Task: estimate the DFT-r2SCAN result for an O atom (bonded to 2 In, 1 Ga and 1 Zn; 3.53 Å from the defect) at an O vacancy with one H 6.8 Å away (charge +1; as H on metal; the missing O was bonded to 2 In, 1 Ga and 1 Zn; the metals nearest to the vacant site are Zn at 1.9 Å, In at 1.9 Å, Ga at 2.3 Å, In at 2.5 Å and In at 3.4 Å) in amorphous oxide with a metal composition of In:Ga:Zn = 3:2:1 (remark: not checked against measurements; a learned potential made the glass; includes a lasting rearrangement of the glass; without the cell's charged background, about 0.2 eV higher per unit of positive charge; with the core hole its sign may differ).
Answer: O 1s binding energy shift without final-state effects, relative to the O average in the defect-free film -0.54 eV and O 1s binding energy shift without final-state effects, relative to the same atom in the absence of the defect -0.52 eV

Q: What does DFT-r2SCAN give for an O atom (bonded to 2 In and 2 Ga; 3.88 Å from the defect) at an O vacancy (charge 0; the missing O was bonded to 4 In; nearest metals In at 1.8 Å, In at 1.9 Å, In at 2.4 Å, In at 2.5 Å and Ga at 3.5 Å) in amorphous In-Ga mixed oxide with a molar In-to-Ga ratio of 2:1 (remark: not checked against measurements; a learned potential made the glass; with the core hole its sign may differ)?
A: The O 1s binding energy shift without final-state effects, relative to the O average in the defect-free film is 0.01 eV and the O 1s binding energy shift without final-state effects, relative to the same atom in the absence of the defect is 0.08 eV.

Task: estimate the DFT-r2SCAN result for an O atom (bonded to 1 In and 2 Ga; 3.88 Å from the defect) at interstitial H (charge -1; as H on metal; nearest metals Zn at 1.6 Å, Zn at 1.8 Å, Zn at 2.9 Å, In at 3.3 Å and Ga at 3.5 Å) in amorphous oxide with a metal composition of In:Ga:Zn = 1:2:1 (remark: not checked against measurements; a learned potential made the glass; usually not the lowest form at this charge; includes a lasting rearrangement of the glass; without the cell's charged background, about 0.2 eV higher per unit of positive charge; with the core hole its sign may differ).
Answer: O 1s binding energy shift without final-state effects, relative to the O average in the defect-free film 0.18 eV and O 1s binding energy shift without final-state effects, relative to the same atom in the absence of the defect 0.06 eV

Q: What does DFT-r2SCAN give for an O atom (bonded to 3 In; 3.01 Å from the defect) at an O vacancy (charge +2; the missing O was bonded to 3 In; nearest metals In at 2.2 Å, In at 2.4 Å, In at 2.6 Å, In at 3.0 Å and In at 3.4 Å) in In<sub>2</sub>O<sub>3</sub> in the amorphous phase (remark: not checked against measurements; a learned potential made the glass; without the cell's charged background, about 0.2 eV higher per unit of positive charge; with the core hole its sign may differ)?
A: The O 1s binding energy shift without final-state effects, relative to the O average in the defect-free film is 0.22 eV and the O 1s binding energy shift without final-state effects, relative to the same atom in the absence of the defect is 0.29 eV.

Task: estimate the DFT-r2SCAN result for an O atom (bonded to 3 In and 1 Ga; 3.09 Å from the defect) at an O vacancy (charge 0; the missing O was bonded to 2 In and 1 Ga; nearest metals Ga at 1.5 Å, In at 1.6 Å, In at 2.3 Å, In at 3.2 Å and In at 3.5 Å) in amorphous oxide with a metal composition of In:Ga:Zn = 10:1:1 (remark: not checked against measurements; a learned potential made the glass; with the core hole its sign may differ).
Answer: O 1s binding energy shift without final-state effects, relative to the O average in the defect-free film 0.12 eV and O 1s binding energy shift without final-state effects, relative to the same atom in the absence of the defect -0.01 eV

Q: What does DFT-r2SCAN give for an O atom (bonded to 4 Ga; 3.41 Å from the defect) at interstitial H (charge -1; as a hydroxyl; nearest metals Ga at 2.4 Å, Ga at 2.6 Å, Ga at 2.8 Å, Ga at 2.8 Å and Ga at 2.9 Å) in Ga<sub>2</sub>O<sub>3</sub> in the amorphous phase (remark: not checked against measurements; a learned potential made the glass; metals trap two of the electrons; without the cell's charged background, about 0.2 eV higher per unit of positive charge; with the core hole its sign may differ)?
A: The O 1s binding energy shift without final-state effects, relative to the O average in the defect-free film is 0.28 eV and the O 1s binding energy shift without final-state effects, relative to the same atom in the absence of the defect is -0.02 eV.

Task: estimate the DFT-r2SCAN result for an O atom (bonded to 2 In and 2 Zn; 3.58 Å from the defect) at an O vacancy (charge +2; the missing O was bonded to 2 In and 2 Zn; nearest metals Zn at 2.2 Å, Zn at 2.2 Å, Ga at 2.7 Å, In at 2.8 Å and In at 2.9 Å) in amorphous In-Ga-Zn oxide (In:Ga:Zn = 1:1:4) (remark: not checked against measurements; a learned potential made the glass; without the cell's charged background, about 0.2 eV higher per unit of positive charge; with the core hole its sign may differ).
Answer: O 1s binding energy shift without final-state effects, relative to the O average in the defect-free film -0.05 eV and O 1s binding energy shift without final-state effects, relative to the same atom in the absence of the defect 0.13 eV

Task: estimate the DFT-r2SCAN result for an O atom (bonded to 3 In and 1 Zn; 2.59 Å from the defect) at an O vacancy holding two H (charge 0; as two H on metals; the missing O was bonded to 1 In and 2 Zn; nearest metals Zn at 2.0 Å, In at 2.0 Å, Zn at 2.3 Å, In at 3.2 Å and Ga at 3.5 Å) in amorphous oxide with a metal composition of In:Ga:Zn = 3:1:2 (remark: not checked against measurements; a learned potential made the glass; with the core hole its sign may differ).
Answer: O 1s binding energy shift without final-state effects, relative to the O average in the defect-free film -0.18 eV and O 1s binding energy shift without final-state effects, relative to the same atom in the absence of the defect -0.01 eV

Q: What does DFT-r2SCAN give for an O atom (bonded to 3 Ga; 3.04 Å from the defect) at interstitial H (charge -1; as H on metal; nearest metals Ga at 1.5 Å, Ga at 2.7 Å, Ga at 2.8 Å, Ga at 3.2 Å and Zn at 3.4 Å) in amorphous Ga-Zn mixed oxide with a molar Ga-to-Zn ratio of 5:1 (remark: not checked against measurements; a learned potential made the glass; usually not the lowest form at this charge; without the cell's charged background, about 0.2 eV higher per unit of positive charge; with the core hole its sign may differ)?
A: The O 1s binding energy shift without final-state effects, relative to the O average in the defect-free film is 0.45 eV and the O 1s binding energy shift without final-state effects, relative to the same atom in the absence of the defect is -0.20 eV.

Q: What does DFT-r2SCAN give for an O atom (bonded to 1 In and 2 Ga; 2.79 Å from the defect) at interstitial H (charge -1; as H on metal; nearest metals Zn at 1.7 Å, Ga at 2.0 Å, Zn at 2.0 Å, Ga at 3.1 Å and Zn at 3.2 Å) in amorphous oxide with a metal composition of In:Ga:Zn = 2:1:2 (remark: not checked against measurements; a learned potential made the glass; usually not the lowest form at this charge; without the cell's charged background, about 0.2 eV higher per unit of positive charge; with the core hole its sign may differ)?
A: The O 1s binding energy shift without final-state effects, relative to the O average in the defect-free film is 0.10 eV and the O 1s binding energy shift without final-state effects, relative to the same atom in the absence of the defect is -0.31 eV.

Task: estimate the DFT-r2SCAN result for an O atom (neighbours Ga at 1.93 Å (which has 5 O), Ga at 1.95 Å (4 O), Zn at 2.01 Å (4 O), Zn at 2.22 Å (4 O); 2.64 Å from the defect) at an O vacancy (charge 0; the missing O was bonded to 1 Ga and 3 Zn; nearest metals Zn at 1.4 Å, Zn at 1.8 Å, Zn at 2.1 Å, Ga at 2.2 Å and Ga at 3.5 Å) in amorphous Ga-Zn mixed oxide with a molar Ga-to-Zn ratio of 1:1 (remark: not checked against measurements; a learned potential made the glass; with the core hole its sign may differ).
Answer: O 1s binding energy shift without final-state effects, relative to the O average in the defect-free film 0.31 eV and O 1s binding energy shift without final-state effects, relative to the same atom in the absence of the defect 0.67 eV

Q: What does DFT-r2SCAN give for an O atom (bonded to 3 In and 1 Zn; 3.26 Å from the defect) at interstitial H (charge +1; as a hydroxyl; nearest metals In at 2.7 Å, In at 2.8 Å, Zn at 2.9 Å, Zn at 2.9 Å and Ga at 3.1 Å) in amorphous oxide with a metal composition of In:Ga:Zn = 1:1:2 (remark: not checked against measurements; a learned potential made the glass; without the cell's charged background, about 0.2 eV higher per unit of positive charge; with the core hole its sign may differ)?
A: The O 1s binding energy shift without final-state effects, relative to the O average in the defect-free film is 0.36 eV and the O 1s binding energy shift without final-state effects, relative to the same atom in the absence of the defect is 0.02 eV.

Q: What does DFT-r2SCAN give for an O atom (bonded to 1 In and 2 Ga; 2.65 Å from the defect) at interstitial H (charge -1; as H on metal; nearest metals Ga at 1.5 Å, Ga at 2.4 Å, Ga at 2.8 Å, Ga at 3.1 Å and Ga at 3.3 Å) in amorphous oxide with a metal composition of In:Ga:Zn = 2:3:1 (remark: not checked against measurements; a learned potential made the glass; usually not the lowest form at this charge; includes a lasting rearrangement of the glass; without the cell's charged background, about 0.2 eV higher per unit of positive charge; with the core hole its sign may differ)?
A: The O 1s binding energy shift without final-state effects, relative to the O average in the defect-free film is -0.25 eV and the O 1s binding energy shift without final-state effects, relative to the same atom in the absence of the defect is -0.02 eV.

Task: estimate the DFT-r2SCAN result for an O atom (bonded to 4 Zn; 3.52 Å from the defect) at an O vacancy (charge +2; the missing O was bonded to 1 In and 3 Zn; nearest metals Zn at 1.9 Å, Zn at 2.3 Å, Zn at 2.4 Å, In at 2.5 Å and In at 3.3 Å) in amorphous In-Zn oxide (In:Zn = 2:1) (remark: not checked against measurements; a learned potential made the glass; without the cell's charged background, about 0.2 eV higher per unit of positive charge; with the core hole its sign may differ).
Answer: O 1s binding energy shift without final-state effects, relative to the O average in the defect-free film 0.28 eV and O 1s binding energy shift without final-state effects, relative to the same atom in the absence of the defect 0.40 eV

Q: What does DFT-r2SCAN give for an O atom (bonded to 4 Zn; 3.04 Å from the defect) at an O vacancy holding one H (charge +1; as H on metal; the missing O was bonded to 2 In and 2 Zn; nearest metals Zn at 2.0 Å, In at 2.3 Å, In at 2.3 Å, Zn at 3.0 Å and Zn at 3.1 Å) in amorphous oxide with a metal composition of In:Ga:Zn = 2:1:3 (remark: not checked against measurements; a learned potential made the glass; without the cell's charged background, about 0.2 eV higher per unit of positive charge; with the core hole its sign may differ)?
A: The O 1s binding energy shift without final-state effects, relative to the O average in the defect-free film is 0.43 eV and the O 1s binding energy shift without final-state effects, relative to the same atom in the absence of the defect is 0.08 eV.

Task: estimate the DFT-r2SCAN result for an O atom (bonded to 1 In and 2 Ga; 3.21 Å from the defect) at interstitial H (charge -1; as a hydroxyl; nearest metals Ga at 2.4 Å, Zn at 2.5 Å, In at 2.6 Å, In at 2.8 Å and In at 2.9 Å) in amorphous oxide with a metal composition of In:Ga:Zn = 3:1:1 (remark: not checked against measurements; a learned potential made the glass; it may ionize in a larger cell; metals trap two of the electrons, and in HSE06 such forms are almost never as stable as charge +1; includes a lasting rearrangement of the glass; without the cell's charged background, about 0.2 eV higher per unit of positive charge; with the core hole its sign may differ).
Answer: O 1s binding energy shift without final-state effects, relative to the O average in the defect-free film 0.23 eV and O 1s binding energy shift without final-state effects, relative to the same atom in the absence of the defect 0.03 eV